Q: What does vdW-DF3-opt2 give for an atomically thin sheet of rhombohedral Ta₃CSe₃ in R-3 (2 layers)?
A: The workfunction is 4.87 eV.

Q: What does hybrid DFT (HSE06) give for the hexagonal CrRh₂ (0001) surface in P6₃/mmc (19.1 Å film)?
A: The workfunction is 4.40 eV.

Q: What does DFT (r2SCAN) give for the tetragonal CrCoPt₂ (1 0 0) surface in I4/mmm (5.6 Å film) (remark: not the ground state)?
A: The workfunction is 4.89 eV.

Q: What does HISS give for the (010) surface of Zr3C2O in C2/m (4.9 Å film)?
A: The workfunction is 2.70 eV.

Q: What does DFT (r2SCAN) give for the orthorhombic KAu₃Sn₃ (0 1 0) surface in Pmmn (11.5 Å film)?
A: The workfunction is 4.07 eV.

Task: estimate the DFT (r2SCAN) result for the tetragonal Ag₃Cu₇ (1 1 0) surface in P4/mmm (6.0 Å film).
Answer: workfunction 4.57 eV

Task: estimate the DFT (PBEsol) result for the monoclinic Mg₂GaGe (0 1 0) surface in P2₁/m (6.0 Å film).
Answer: workfunction 4.12 eV

Q: What does hybrid DFT (HSE06) give for a slab cut parallel to the (010) plane of Pt₂B (about 8 Å thick)?
A: The workfunction is 5.06 eV.

Q: What does hybrid DFT (HSE06) give for the tetragonal Ca₃Mg₄La (1 1 0) surface in P4/mmm (8.3 Å film)?
A: The workfunction is 3.13 eV.

Q: What does hybrid DFT (HSE06) give for the trigonal Pd₂Ni₂AgIn₅ (11-20) surface in P3m1 (6.6 Å film)?
A: The workfunction is 4.37 eV.

Task: estimate the DFT (PBEsol) result for the tetragonal MgHfIr₂ (1 1 0) surface in P4/mmm (11.4 Å film).
Answer: workfunction 4.58 eV

Task: estimate the DFT (PBEsol) result for the trigonal Mn₂Ga₂Sn (0001) surface in P-3m1 (5.0 Å film).
Answer: workfunction 4.68 eV